{"formula": "InGaZnO4 (amorphous, low density, 5.24 g/cm³)", "case": "In atom (bonded to 4 O; to 5 O without the defect; 3.44 Å from the defect) at interstitial H (charge -1; as a hydroxyl; nearest metals Zn at 2.7 Å, In at 2.7 Å, Ga at 3.0 Å, Ga at 3.1 Å and In at 3.2 Å)", "xc": "r²SCAN", "remark": "not checked against measurements; a learned potential made the glass; metals trap two of the electrons, and in HSE06 such forms are almost never as stable as charge +1; includes a lasting rearrangement of the glass; without the cell's charged background, about 0.2 eV higher per unit of positive charge; with the core hole its sign may differ", "In 1s binding energy shift without final-state effects, relative to the In average in the defect-free film [eV]": -0.06, "initial-state In 1s core-level shift (CLS) from the same atom's binding energy in the pristine structure [eV]": 0.09}